Q: What does r2SCAN give for rhombohedral Ca2Ni9Ga8 (R-3m, No. 166)?
A: The formation energy is -0.45 eV per atom.

Task: estimate the the RPA on formation and cohesion (on r2SCAN's orbitals) result for Re3ON (P-3m1).
Answer: formation energy by the RPA -0.41 eV per atom and cohesive energy by the RPA 6.58 eV per atom

Task: estimate the derived from Berry phases for the Born charges (r2SCAN+U) result for orthorhombic CaMoO3.
Answer: largest principal Born charge of Mo 6.39 e

Q: What does HSE06 give for MgH2 (P-3m1)?
A: The calculated least direct gap is 5.91 eV.

Q: What does HSE06 give for TlSbSe2 (P-1)?
A: The calculated least direct gap is 1.38 eV and the calculated band gap with spin-orbit coupling is 1.26 eV.
Experiment gives TlSbSe2 (monoclinic, P21) a band gap of 0.82 eV (single crystal).

Task: estimate the r2SCAN result for monoclinic Eu2Ag7Zn2In8 (C2/m, No. 12).
Answer: formation energy -0.23 eV per atom

Q: What does optB86b-vdW give for orthorhombic Ba4CuGaN4 (Cmmm, No. 65)?
A: The density is 5.63 g/cm³, the energy above competing phases is 64 meV/atom and the states at Fermi level is 0.33 per eV per atom.

Q: What does r2SCAN give for the (01-11) surface of Pt2ZnGa2 (P-3m1)?
A: The surface energy is 1.04 J/m².

Task: estimate the a fit to the RPA's screening (on r2SCAN's bands) result for Ba4AgHgSnSb (R3m).
Answer: inverse range of the screening 1.14 Å⁻¹

Q: What does r2SCAN give for rhombohedral Ti5Ta7C8 (R3m, No. 160)?
A: The shear modulus is 178 GPa and the Young's modulus is 434 GPa.

Task: estimate the r2SCAN result for cubic Mn2CoPd (Fm-3m, No. 225).
Answer: largest atomic moment 3.70 μB, magnetisation 2.01 T, size of the spin polarisation at Fermi level 2 % and lead of parallel spins over the best other order 87 meV per magnetic atom

Task: estimate the r2SCAN+rVV10 result for monoclinic SnNbO4 (Cm, No. 8).
Answer: net magnetic moment 0.00 μB per atom

Task: estimate the r2SCAN with the gap of HSE06, with independent particles result for orthorhombic Be5Ge2N6 (P2_12_12, No. 18).
Answer: highest principal long-wave refractive index 2.13 and energy of the single oscillator that stands for its dispersion 10.3 eV

Task: estimate the r2SCAN+U result for Ni4MnO5 (R-3m).
Answer: largest atomic moment 4.18 μB, magnetisation 0.00 T and lead of parallel spins over the best other order -104.7 meV per magnetic atom

Q: What does r2SCAN give for ScZr3MoTc7 (P3m1)?
A: The density is 8.89 g/cm³, the energy above competing phases is 15 meV/atom, the cohesive energy is 6.20 eV/atom and the states at Fermi level is 0.96 per eV per atom.

Q: What does r2SCAN give for orthorhombic ZnGa2HfN4 (Pmn2_1, No. 31)?
A: The bulk modulus is 175 GPa.